Simulation summary

the reaction step from MoOCl₄* and AlH₃* to AlH₃Cl* and MoOCl₃* on the Mo(110) facet was studied in harmonic transition-state theory on RPBE//rev-vdW-DF2 (remark: a bond is so stretched that an adsorbate may be little more than its pieces; the barrier may be far too high, as the path may not begin at the reactant's lowest pose; only an estimate, as no saddle converged), where its log10 of the backward rate constant in site⁻¹ s⁻¹ at 300 °C and unit coverages equals -0.9. the ligand-dissociation step Ru(cyclo[CCH₂CH₂CHCHCH₂CH₂CH])(CO)₃* ⟶ Ru(CO)₃* + cyclo[CCH₂CH₂CHCHCH₂CH₂CH]* at the Ru(0001) surface was studied in harmonic transition-state theory on r2SCAN+rVV10//rev-vdW-DF2 (remark: the same calculation in rev-vdW-DF2 missed its lab check on barriers; the saddle is mainly another motion than the bond's breaking), where its log10 of the backward rate constant in site⁻¹ s⁻¹ at 300 °C and unit coverages equals 7.8.